Calculated properties

Crystal  Symmetry  Case  Method  Remark  Energy of H2's fragments side by side in r2SCAN [eV]
InRh$_{12}$Sb$_{10}$Se$_{13}$  P1, #1  (1 0 1) surface  DFT-r2SCAN  on the InSb2Se3 side of (101), next to In and Rh  -0.73
NbAlSb  P4/nmm, #129  (0 0 1) surface  DFT-r2SCAN  on (001), nearest to Al and Nb  0.66
Mg$_2$Pt$_2$SbTe  P$\bar{4}$m2, #115  (1 1 2) surface  DFT-r2SCAN  on (112), next to Mg and Pt  -0.62
LiScCo$_2$Sn$_2$  P$\bar{3}$m1, #164  (0001) surface  DFT-r2SCAN  on (0001), next to Co and Sc  0.12
Ca$_5$Tc$_6$O$_{24}$  C2, #5  (0 1 0) surface  DFT-r2SCAN  on the first side of (010), next to Ca, O and Tc  0.80
Rh$_4$Zn$_2$SnGe  P4/mmm, #123  (1 1 2) surface  DFT-r2SCAN  on (112), next to Rh  -0.83
lead(II) oxide (PbO)  I4$_1$/a, #88  (1 0 1) surface  DFT-r2SCAN  on (101), next to O and Pb  -0.95
YbPtZnGa  Pnma, #62  (0 0 1) surface  DFT-r2SCAN  on (001), nearest to Ga and Zn  -0.68